Crystal & Symmetry & Case & Functional & Remark & Surface energy [J/m2] \\
\hline
epsilon-Cu3Sn & Pmmn & (100) surface, 8.5 Å film & GGA-PBEsol & - & 1.07 \\
δ-Al3Ni2 & - & (10-10) surface plane, thickness t = 10.5 Å & GGA-PBE & - & 2.16 \\
Al2PAs & P3m1, #156 & (11-20) surface plane, thickness t = 9.8 Å & GGA-PBE & doubtful: it includes the strain energy of another functional's geometry & 0.72 \\
Ru2SnSeS2 & Pc & (010) surface, 6.0 Å film & PET-MAD-S 1.6 (machine-learned potential) & - & 1.04 \\
GeSiCSn & P3m1, #156 & (11-20) surface plane, thickness t = 3.7 Å & AM05 & doubtful: it includes the strain energy of another functional's geometry & 0.84 \\
cubic lanthanum oxyfluoride & F-43m, #216 & (110) surface plane, thickness t = 10.2 Å & GGA-PBE & - & 0.67 \\
AuCd-type MoPt & - & (100) surface plane, thickness t = 6.7 Å & MEAM (force field) & - & 2.29 \\
CdHgSe2 & P3m1 & (11-20) surface, 4.3 Å film & GGA-PBE & doubtful: it includes the strain energy of another functional's geometry & 0.13 \\